Calculated properties

compound, space group, functional, 400–700 nm absorption cross section per volume of a sphere in water in the small-particle limit [μm²/μm³], 700–1350 nm absorption cross section per volume of a sphere in water in the small-particle limit [μm²/μm³]
Ti3NbIn2N2, P3m1, DFT (r2SCAN), 14, 5.2